Compound	Symmetry	System	Theory	Calculated band gap [eV]
SrH2F4	Fddd	-	TPSSh	9.12
HfGeSe(100) surface	P4/nmm	3.7 Å film	HSEsol+SOC	0.00